We ran DFT-r2SCAN on palladium on the nickel site (11-fold site) in Ni2 Y1 Zn1 [Pmma, #51] (doped with 6.25% palladium) and found that its unit cell dimension a is 4.940 angstrom, its b-axis length is 3.954 angstrom, its c lattice constant is 6.598 angstrom, its average distance from the impurity site to the 11 nearest atoms is 2.676 angstrom and its lattice volume change on a per-atom basis is 1.307 %.
We ran DFT-PBEsol on a (100) slab of I4 Ra1 [P-1, #2] (17.4 Å thick film) and found that its electron affinity is 4.04 eV.
When the (11-20) surface of MgSc2Pd4Sn [R-3m] (4.6 Å film) is calculated with WC, the calculated electronic band gap is 0.00 eV.
We ran DFT-r2SCAN on a (11-20) slab of In2 La2 Ni1 Pt3 [P3m1, #156] (9.1 Å thick film) and found that its mean distance to the closest neighbouring atom is 2.736 angstrom, its separation of the film's two opposite outermost atomic planes is 6.959 angstrom and its minimum interatomic distance is 2.575 angstrom.
When a neutral iron vacancy defect in Fe1 Ni5 Pd2 [Pbam, #55] (32-atom host supercell, chemical potentials taken from the elemental phases) is calculated with PET-OMat-S (machine-learned potential), the formation energy E_f is 1.61 eV.
When F6 Hg1 Pb2 [Immm, #71] is calculated with HISS+SOC (remark: doubtful), the hole conductivity effective mass (directional harmonic mean) is 4.182 mₑ.
We ran DFT (LDA) on a neutral Hf-on-Rh antisite in Hf3Rh3Ni2B [P-62m] (27-atom cell) and found that its DOS within ~0.4 eV of EF is 0.473 states/eV per atom.
When neutral antisite germanium on the rhodium sublattice in Ba2 Ge2 Rh1 Ru1 [P-4m2, #115] (calculated in a cell of 24 atoms) is calculated with DFT-HSE06, the DOS within ~0.4 eV of EF is 0.558 states/eV per atom.
We ran DFT-PBEsol on cobalt on the iron site (next to 8 Fe) in D03 Fe3Ga [Fm-3m, #225] (1-in-24 replacement) and found that its DOS within ~0.4 eV of EF is 0.978 states/eV per atom, its spin polarisation in the vicinity of the Fermi level is -32.66 %, its total magnetic moment per cell is 46.79 Bohr magnetons and its largest atomic spin magnetic moment is 2.424 Bohr magnetons.
We ran DFT-r2SCAN on Ga substituting for In in delafossite CuInO2 [R-3m] (1 in 7) and found that its substitutional energy is -0.44 eV.
We ran r2SCAN+rVV10 on Pb substituting for Mg in SrMg2Rh2 [I4/mmm] (1 in 10) and found that its substitutional energy is -0.57 eV.
When nitrogen on the oxygen site (site 4 of 4) in Ge1 Hf2 O8 Sn1 [Cmm2, #35] (1-in-32 replacement) is calculated with DFT-HSE06, the calculated widest gap in the density of states around EF is 3.386 eV, the calculated HOMO-LUMO gap is 3.386 eV, the total magnetic moment per cell is 1 Bohr magnetons and the largest atomic spin magnetic moment is 0.733 Bohr magnetons.
When lutetium on the lanthanum site (next to 1 Sn and 5 Te) in La5 Sn1 Te4 [I4/m, #87] (1-in-15 replacement) is calculated with DFT-r2SCAN, the substitutional energy is 1.09 eV.
When K2NaTa3O9 [P-3m1] is calculated with r2SCAN0, the calculated widest gap in the density of states around EF is 4.701 eV and the calculated HOMO-LUMO gap is 4.701 eV.
When antimony on the sulfur site in Al2 S1 Se2 [I41md, #109] (1-in-6 replacement) is calculated with DD-PBE0, the calculated HOMO-LUMO gap is 2.081 eV, the total magnetic moment per cell is 1 Bohr magnetons and the largest atomic spin magnetic moment is 0.518 Bohr magnetons.
We ran DFT-PBEsol on sulfur on the oxygen site (site 1 of 4) in Ba1 Cu3 H2 O10 V2 [C2/m, #12] (1-in-20 replacement) (remark: not the ground state; doubtful: two programs disagree under PBEsol) and found that its DOS within ~0.4 eV of EF is 0.247 states/eV per atom, its total magnetic moment per cell is 1.993 Bohr magnetons and its largest atomic spin magnetic moment is 0.588 Bohr magnetons.
When H2CuFe2As2O10 [P-1] is calculated with r2SCAN+rVV10 (remark: not the ground state), the largest atomic spin magnetic moment is 4.034 Bohr magnetons.
We ran DFT-HSE06 on neutral antisite rhodium on the gallium sublattice (8-fold site) in Cu1 Ga2 Rh4 Y1 [P4/mmm, #123] (calculated in a cell of 32 atoms) and found that its DOS within ~0.4 eV of EF is 0.410 states/eV per atom.
We ran DFT-PBEsol on Au1 In1 Sc1 [P-6m2, #187] and found that its volume is 20.0 A^3/atom.
We ran BLYP on a (100) slab of Ag2 Co3 Cu2 [I4mm, #107] (6.6 Å thick film) and found that its DOS within ~0.2 eV of EF is 0.918 states/eV per atom, its spin polarisation in the vicinity of the Fermi level is -67.67 % and its largest atomic spin magnetic moment is 1.867 Bohr magnetons.
We ran PET-MAD-S 1.6 (machine-learned potential) on a (100) slab of As3 Ta1 W1 [C2/m, #12] (5.5 Å thick film) and found that its surface energy γ is 0.74 J m-2.
We ran TASK on neutral antisite phosphorus on the gallium sublattice (site 4 of 4) in As1 Ga6 In2 P7 [Cm, #8] (calculated in a cell of 32 atoms) (remark: doubtful) and found that its total magnetic moment per cell is 0.222 Bohr magnetons and its largest atomic spin magnetic moment is 0.035 Bohr magnetons.
We ran DFT-PBEsol on K3Na3Pt3SbTe5 [Cm] (middle pair) (remark: doubtful: the moment doesn't fit the electron count, so bands are partly filled on this k-mesh) and found that its total magnetic moment per cell is 1.766 Bohr magnetons and its largest atomic spin magnetic moment is 0.190 Bohr magnetons.
When Bi substituting for Sc in ScCoBN [P4/nmm] (1 in 8) is calculated with mBEEF, the substitutional energy is 6.74 eV.
We ran PBEsol+D3(BJ) on Ba1 Cu2 Ge1 [C2/m, #12] and found that its calculated electronic band gap is 0.00 eV.
When As [P-3m1, #164] is calculated with HSE06+D3(BJ), the calculated electronic band gap is 0.00 eV. Experiment gives As (grey amorphous) a band gap of 1.2 eV (300 K).
We ran DFT (LDA) on a (100) slab of Cd1 Cl4 K2 [C2/m, #12] (22.9 Å thick film) (remark: doubtful: it includes the strain energy of another functional's geometry) and found that its surface energy γ is 0.20 J m-2.
When the (10-10) surface of ScPtNiGa [P63mc] (10.8 Å film) is calculated with MACE-MPA-0 (machine-learned potential), the surface energy γ is 1.77 J m-2.
We ran PBEsol+U on LiNiSO4F [P-1] and found that its largest atomic spin magnetic moment is 1.783 Bohr magnetons.
We ran PET-OMat-S (machine-learned potential) on Pd substituting for Rh in Zr2NbRh [P4/mmm] (1 in 8) and found that its substitutional energy is 0.21 eV.
We ran DFT-HSE06 on the (010) surface of HgZn4S2Te3 [Cm] (4.1 Å film) and found that its calculated electronic band gap is 3.11 eV.
We ran DFT-HSE06 on a (101) slab of As1 Sc1 Y1 [P4/nmm, #129] (3.6 Å thick film) and found that its workfunction is 3.46 eV.